With LDA, we obtain for a (100) slab of N$_{2}$SrTi (≈10 Å thick, Ti → Hf substitution at the outermost Ti sites) an EA of 2.30 eV.